Computed values

* Co3PdGe2Si2 [Pm]: MACE-MPA-0 (machine-learned potential) atomic volume 13.2 Å³/atom